formula & system & theory & remark & result \\
\hline
Ga-Zn-O in the amorphous phase (Ga:Zn at. ratio 5:1) & O atom (bonded to 2 Ga and 1 Zn; 1.89 Å from the defect) at interstitial H (charge +1; as a hydroxyl; nearest metals Ga at 2.4 Å, Ga at 2.4 Å, Ga at 2.5 Å, Ga at 2.9 Å and Zn at 3.1 Å) & LAK on r2SCAN geometries & such values missed their lab check; a learned potential made the glass & quadrupole coupling C_Q of ¹⁷O -4.59 MHz \\
In-Ga-O in the amorphous phase (In:Ga at. ratio 1:5) & O atom (bonded to 1 In and 2 Ga; 3.46 Å from the defect) at interstitial H (charge -1; as H on metal; nearest metals Ga at 1.6 Å, Ga at 2.9 Å, In at 3.4 Å, In at 3.4 Å and Ga at 3.5 Å) & LAK on r2SCAN geometries & such values missed their lab check; a learned potential made the glass; usually not the lowest form at this charge & quadrupole coupling C_Q of ¹⁷O 5.00 MHz \\
InGaZnO$_{4}$ (amorphous) & O atom (bonded to 1 In, 1 Ga and 1 Zn; 2.87 Å from the defect) at an O vacancy with one H 3.5 Å away (charge -1; as H on metal; the missing O was bonded to 3 In and 1 Ga; the metals nearest to the vacant site are In at 1.6 Å, In at 1.8 Å, In at 2.2 Å, Zn at 3.5 Å and Ga at 3.6 Å) & LAK on r2SCAN geometries & such values missed their lab check; a learned potential made the glass; metals trap two of the electrons, and in HSE06 such forms are almost never as stable as charge +1 & quadrupole coupling C_Q of ¹⁷O 3.53 MHz \\
In-Zn-O in the amorphous phase (In:Zn at. ratio 5:1) & O atom (bonded to 4 In; to 3 In without the defect; 3.33 Å from the defect) at an O vacancy (charge 0; the missing O was bonded to 2 In and 1 Zn; nearest metals Zn at 1.7 Å, In at 2.1 Å, In at 2.5 Å, Zn at 2.7 Å and In at 3.0 Å) & HSE06 on r2SCAN geometries & such values missed their lab check; a learned potential made the glass; it may ionize in a larger cell & quadrupole coupling C_Q of ¹⁷O -2.93 MHz \\
In-Zn-O in the amorphous phase (In:Zn at. ratio 1:2) & O atom (bonded to 1 In and 4 Zn; 2.83 Å from the defect) at an O vacancy holding one H (charge -1; as H on metal; the missing O was bonded to 2 In and 2 Zn; nearest metals Zn at 1.9 Å, In at 2.1 Å, In at 2.3 Å, Zn at 2.7 Å and Zn at 3.2 Å) & LAK on r2SCAN geometries & such values missed their lab check; a learned potential made the glass; it may ionize in a larger cell; metals trap two of the electrons, and in HSE06 such forms are almost never as stable as charge +1 & quadrupole coupling C_Q of ¹⁷O 1.00 MHz \\
a-In–Ga–Zn–O with cation ratio In:Ga:Zn = 1:2:1 & O atom (bonded to 1 In, 1 Ga and 2 Zn at 1.81 to 2.24 Å), pristine structure from quench run 5 & r2SCAN with semicore states & such values missed their lab check; a learned potential made the glass & quadrupole coupling C_Q of ¹⁷O 2.01 MHz \\
amorphous In-Ga-Zn oxide (In:Ga:Zn = 4:1:1) & O atom (bonded to 2 In, 1 Ga and 1 Zn; to 2 In and 1 Zn without the defect; 2.61 Å from the defect) at interstitial H (charge -1; as H on metal; nearest metals Zn at 1.7 Å, In at 1.8 Å, Ga at 2.8 Å, In at 3.3 Å and In at 3.4 Å) & HSE06 on r2SCAN geometries & such values missed their lab check; a learned potential made the glass; usually not the lowest form at this charge & quadrupole coupling C_Q of ¹⁷O 1.12 MHz \\
a-In–Ga–Zn–O with cation ratio In:Ga:Zn = 5:1:6 & O atom (bonded to 4 Zn at 1.88 to 2.26 Å), pristine structure from quench run 5 & LAK on r2SCAN geometries & such values missed their lab check; a learned potential made the glass & quadrupole coupling C_Q of ¹⁷O 2.31 MHz \\
Ga-Zn-O in the amorphous phase (Ga:Zn at. ratio 1:2) & O atom (bonded to 2 Ga and 1 Zn; 1.85 Å from the defect) at interstitial H (charge +1; as a hydroxyl; nearest metals Zn at 2.4 Å, Zn at 2.5 Å, Ga at 2.6 Å, Zn at 2.7 Å and Ga at 3.4 Å) & r2SCAN meta-GGA & such values missed their lab check; a learned potential made the glass; includes a lasting rearrangement of the glass & quadrupole coupling C_Q of ¹⁷O 5.00 MHz; field-gradient asymmetry η 0.45 \\
In$_{2}$O$_{3}$ (amorphous) & O atom (of a hydroxyl; neighbours In at 2.17 Å (which has 6 O), In at 2.21 Å (5 O), In at 2.38 Å (6 O); H at 0.971 Å; 0.97 Å from the defect) at interstitial H (charge +1; as a hydroxyl; nearest metals In at 2.7 Å, In at 2.7 Å, In at 2.7 Å, In at 3.2 Å and In at 3.8 Å) & LAK on r2SCAN geometries & such values missed their lab check; a learned potential made the glass; the structure isn't a minimum in HSE06 & quadrupole coupling C_Q of ¹⁷O -6.52 MHz; field-gradient asymmetry η 0.38 \\
amorphous Ga-Zn oxide (Ga:Zn = 2:1) & O atom (bonded to 1 Ga and 3 Zn; 3.72 Å from the defect) at interstitial H (charge -1; as H on metal; nearest metals Ga at 1.6 Å, Zn at 1.8 Å, Ga at 3.0 Å, Ga at 3.1 Å and Ga at 3.2 Å) & LAK on r2SCAN geometries & such values missed their lab check; a learned potential made the glass; usually not the lowest form at this charge; includes a lasting rearrangement of the glass; the sign means little, as η is near 1 & quadrupole coupling C_Q of ¹⁷O -3.12 MHz \\
In-Ga-O in the amorphous phase (In:Ga at. ratio 2:1) & O atom (bonded to 2 In and 2 Ga at 1.91 to 2.32 Å), pristine structure from quench run 7 & r2SCAN with semicore states & such values missed their lab check; a learned potential made the glass & quadrupole coupling C_Q of ¹⁷O 2.70 MHz \\
a-In–Ga–Zn–O with cation ratio In:Ga:Zn = 3:2:1 & O atom (bonded to 2 Ga and 1 Zn; 2.55 Å from the defect) at an O vacancy with one H 2.9 Å away (charge -1; as H on metal; the missing O was bonded to 1 In, 1 Ga and 2 Zn; the metals nearest to the vacant site are Ga at 1.7 Å, In at 1.9 Å, Zn at 2.2 Å, Zn at 2.3 Å and In at 3.6 Å) & LAK on r2SCAN geometries & such values missed their lab check; a learned potential made the glass; it may ionize in a larger cell; metals trap two of the electrons, and in HSE06 such forms are almost never as stable as charge +1 & quadrupole coupling C_Q of ¹⁷O 5.40 MHz \\
a-In–Ga–Zn–O with cation ratio In:Ga:Zn = 1:4:1 & O atom (bonded to 1 In, 1 Ga and 1 Zn at 1.91 to 2.10 Å), pristine structure from quench run 4 & LAK on r2SCAN geometries & such values missed their lab check; a learned potential made the glass & quadrupole coupling C_Q of ¹⁷O 4.70 MHz \\
In-Ga-O in the amorphous phase (In:Ga at. ratio 1:1) & O atom (bonded to 1 In and 2 Ga; to 2 In and 1 Ga without the defect; 1.79 Å from the defect) at an O vacancy (charge +2; the missing O was bonded to 1 In and 2 Ga; nearest metals Ga at 2.1 Å, In at 2.3 Å, Ga at 2.4 Å, Ga at 3.0 Å and In at 3.5 Å) & LAK on r2SCAN geometries & such values missed their lab check; a learned potential made the glass & quadrupole coupling C_Q of ¹⁷O 4.67 MHz \\
amorphous Ga-Zn oxide (Ga:Zn = 1:5) & O atom (bonded to 1 Ga and 2 Zn; 2.76 Å from the defect) at an O vacancy (charge +2; the missing O was bonded to 2 Ga and 1 Zn; nearest metals Ga at 2.1 Å, Zn at 2.6 Å, Zn at 3.0 Å, Ga at 3.3 Å and Zn at 3.4 Å) & LAK on r2SCAN geometries & such values missed their lab check; a learned potential made the glass & quadrupole coupling C_Q of ¹⁷O 6.11 MHz \\
a-In–Ga–Zn–O with cation ratio In:Ga:Zn = 3:1:1 & O atom (bonded to 3 In and 1 Zn; to 3 In without the defect; 2.22 Å from the defect) at an O vacancy with one H 3.9 Å away (charge +1; as H on metal; the missing O was bonded to 1 In and 3 Zn; the metals nearest to the vacant site are Zn at 2.0 Å, Zn at 2.1 Å, Zn at 2.4 Å, In at 2.5 Å and In at 3.0 Å) & LAK on r2SCAN geometries & such values missed their lab check; a learned potential made the glass & quadrupole coupling C_Q of ¹⁷O 2.55 MHz \\
In-Ga-O in the amorphous phase (In:Ga at. ratio 3:1) & O atom (bonded to 3 In and 1 Ga at 1.87 to 2.33 Å), pristine structure from quench run 5 & r2SCAN with semicore states & such values missed their lab check; a learned potential made the glass & quadrupole coupling C_Q of ¹⁷O -2.57 MHz \\
a-In–Ga–Zn–O with cation ratio In:Ga:Zn = 1:1:4 & O atom (bonded to 1 In and 3 Zn at 1.96 to 2.17 Å), pristine structure from quench run 6 & r2SCAN with semicore states & such values missed their lab check; a learned potential made the glass; the sign means little, as η is near 1 & quadrupole coupling C_Q of ¹⁷O -2.39 MHz \\
Ga-Zn-O in the amorphous phase (Ga:Zn at. ratio 1:1) & O atom (bonded to 2 Ga and 1 Zn; to 3 Ga without the defect; 3.37 Å from the defect) at an O vacancy (charge +2; the missing O was bonded to 1 Ga and 2 Zn; nearest metals Zn at 2.5 Å, Zn at 2.5 Å, Ga at 2.8 Å, Ga at 3.1 Å and Ga at 3.4 Å) & r2SCAN meta-GGA & such values missed their lab check; a learned potential made the glass; includes a lasting rearrangement of the glass & quadrupole coupling C_Q of ¹⁷O 4.65 MHz; field-gradient asymmetry η 0.51 \\
amorphous In-Ga-Zn oxide (In:Ga:Zn = 3:1:2) & O atom (neighbours Ga at 1.88 Å (which has 5 O), Zn at 2.07 Å (5 O), In at 2.08 Å (5 O), Zn at 2.27 Å (5 O); 3.16 Å from the defect) at an O vacancy (charge +2; the missing O was bonded to 3 In; nearest metals In at 2.5 Å, In at 2.6 Å, In at 3.0 Å, Zn at 3.2 Å and Zn at 3.4 Å) & LAK on r2SCAN geometries & such values missed their lab check; a learned potential made the glass & quadrupole coupling C_Q of ¹⁷O 3.27 MHz; field-gradient asymmetry η 0.84 \\
In-Ga-O in the amorphous phase (In:Ga at. ratio 1:2) & O atom (bonded to 2 In and 1 Ga; 3.04 Å from the defect) at an O vacancy holding two H (charge +2; as one H on metal and a hydroxyl; the missing O was bonded to 2 In and 1 Ga; nearest metals Ga at 1.9 Å, In at 2.7 Å, Ga at 3.0 Å, Ga at 3.2 Å and In at 3.4 Å) & LAK on r2SCAN geometries & such values missed their lab check; a learned potential made the glass & quadrupole coupling C_Q of ¹⁷O 5.40 MHz \\
In-Zn-O in the amorphous phase (In:Zn at. ratio 2:1) & O atom (bonded to 3 In at 2.09 to 2.17 Å), pristine structure from quench run 3 & LAK on r2SCAN geometries & such values missed their lab check; a learned potential made the glass & quadrupole coupling C_Q of ¹⁷O -4.10 MHz \\
amorphous Ga2O3 & O atom (bonded to 3 Ga; 3.60 Å from the defect) at interstitial H (charge -1; as H on metal; nearest metals Ga at 1.6 Å, Ga at 2.0 Å, Ga at 2.7 Å, Ga at 2.9 Å and Ga at 2.9 Å) & LAK on r2SCAN geometries & such values missed their lab check; a learned potential made the glass; usually not the lowest form at this charge & quadrupole coupling C_Q of ¹⁷O 4.89 MHz \\